{"compound": "zinc blende boron arsenide", "system": "silicon in an interstitial position (Siᵢ), neutral", "method": "r2SCAN meta-GGA", "remark": "its structure depends on the supercell's size", "on-site spring constant k_min of silicon in the most compliant direction [eV/Å²]": 5.8, "middle eigenvalue of the on-site force-constant matrix of Si [eV/Å²]": 21.6, "on-site force constant of Si along the stiffest direction [eV/Å²]": 32.8}
{"compound": "bixbyite indium sesquioxide", "space_group": "Ia-3, No. 206", "system": "silicon-on-oxygen substitution (Si_{O}), charge +4, Si relaxed off the site, like an interstitial beside a vacancy", "method": "HSE06 hybrid DFT", "on-site spring constant k_min of silicon in the most compliant direction [eV/Å²]": 39.9, "middle eigenvalue of the on-site force-constant matrix of Si [eV/Å²]": 46.3, "on-site force constant of Si along the stiffest direction [eV/Å²]": 52.0}